Calculated properties

With GGA-PBEsol, we obtain for Pb4Sn4Se2Te5S (No. 12) (remark: doubtful: the cell and its end members may not have kept one structure) a mixing enthalpy with respect to Cmmm Pb2Sn2SeTe3 and Cmmm Pb2Sn2SeS3 of 5.706 meV atom⁻¹.